DFT results

| compound | symmetry | case | method | remark | result | lab value |
|---|---|---|---|---|---|---|
| orthorhombic TaWN2 | Pmm2, No. 25 | O at the N position (next to 4 Ta and 2 W), 25% O doping | r²SCAN | - | electronic DOS in a window of about ±0.4 eV centered on the Fermi energy 0.492 states/eV per atom | - |
| Al2Ga2P2AsSb | Cm | (010) surface, 4.0 Å film | CHGNet 0.3.0+D3(BJ) (machine-learned potential) | - | surface energy σ 0.63 J m⁻² | - |
| orthorhombic NaAlAsI | Fmmm, No. 69 | - | HSE06@PBE | - | theoretical smallest direct gap 2.085 eV | - |
| cubic B4PN3 | P-43m, No. 215 | - | GW (G₀W₀@PBE) | - | theoretical bandgap energy 2.89 eV | - |
| tetragonal TiTaO4 | I4_1md, No. 109 | (110) face, slab thickness = 4.7 Å | MACE-MPA-0 (machine-learned potential) | - | surface energy σ 0.80 J m⁻² | - |
| monoclinic Ti5C2N3 | C2/m, No. 12 | (100) face, slab thickness = 17.5 Å | GGA-PBEsol | - | WF 3.85 eV | - |
| antifluorite Ir2P | - | As at the P position, 1 of 8 replaced | r²SCAN | - | cell parameter a 5.581 Å; mean dopant-site bond length (CN = 8) 2.464 Å; change in average atomic volume 1.265 % | - |
| tetragonal MgZnO2 | P-4m2, No. 115 | - | GGA-PBE | - | mean atomic volume 12.2 Å³/atom | - |
| trigonal HfZrTiN3 | P3m1, No. 156 | Sc at the Zr position, 11.1% Sc doping | r²SCAN | - | electronic DOS in a window of about ±0.4 eV centered on the Fermi energy 0.328 states/eV per atom | - |
| B20 MnSi | P2_13, No. 198 | (001) face, slab thickness = 8.9 Å | r²SCAN | doubtful | WF 4.44 eV | - |
| orthorhombic HfZr2TiO8 | C222, No. 21 | - | r²SCAN | doubtful: it includes the strain energy of another functional's geometry | formation energy -3.67 eV atom⁻¹ | - |
| InGaS2 | P-3m1 | sheet, 1 layer | PBEsol+D3 | doubtful | ionization potential 5.96 eV | - |
| orthorhombic NbMo2 | Fmmm, No. 69 | (100) face, slab thickness = 6.4 Å | r²SCAN | doubtful: the cells may differ in a second way, such as a distortion that only some of them made, so their differences needn't come from the stated change | WF 3.71 eV | - |
| rhombohedral NaBiS2 | R-3m, No. 166 | (11-20) face, slab thickness = 8.1 Å | CHGNet 0.3.0 (machine-learned potential) | - | surface energy σ 0.14 J m⁻² | - |
| monoclinic SnSiGe2S4Se4 | Pm, No. 6 | - | DFT-LDA | - | electronic DOS in a window of about ±0.4 eV centered on the Fermi energy 0.177 states/eV per atom | - |
| monoclinic HfZrSe2Te2 | C2/m, No. 12 | free-standing 2D crystal, 2-layer | PBE+D3(BJ) | - | electronic DOS in a window of about ±0.2 eV centered on the Fermi energy 0.189 states/eV per atom | - |
| rhombohedral InGaAl2O6 | R3, No. 146 | - | GGA-PBE | - | εs 13.7 | - |
| tetragonal SnO2 | P4_2/nmc, No. 137 | (100) face, slab thickness = 7.2 Å | r²SCAN | - | CBM depth below vacuum 6.27 eV | SnO2 (P42/mnm): electron affinity = 4.3 eV |
| alpha-SnO | P4/nmm, No. 129 | - | PBE+D3(BJ) | - | cell parameter a 3.837 Å; c-axis length 4.742 Å | a = 3.802, c = 4.836 Å (litharge type (B10), 299 K) |
| orthorhombic ZrSn3O8 | Immm, No. 71 | neutral O monovacancy (site 3 of 3), supercell of 24 atoms | MS2 | - | theoretical width of the largest electronic gap close to EF 1.440 eV; theoretical E_gap (HOMO-LUMO) 1.440 eV | - |
| orthorhombic PdNiGe2 | Pmm2, No. 25 | (110) face, slab thickness = 9.7 Å | DFT-LDA | doubtful | electronic DOS in a window of about ±0.2 eV centered on the Fermi energy 0.319 states/eV per atom | - |
| monoclinic InAl3P2As2 | Pm, No. 6 | Sn at the P position (next to 3 Al and 1 In), +2.4% biaxial strain in the (001) plane ({0001} of the parent hexagonal lattice), 1 in 8 substituted | r²SCAN | - | largest local magnetic moment (spin contribution) 0.203 μB | - |
| monoclinic ZrTi3O8 | Pm, No. 6 | - | DFT-LDA | - | cell parameter a 5.995 Å; unit-cell parameter b 3.754 Å; c-axis length 9.136 Å; crystal density 2.931 g/cm3; average nearest-neighbor distance ⟨dNN⟩ 1.845 Å; β angle of the conventional unit cell 90.85 deg | - |
| w-BN | P63mc | O substituting for N, 1 in 18 | r²SCAN | - | substitution energy 3.43 eV | - |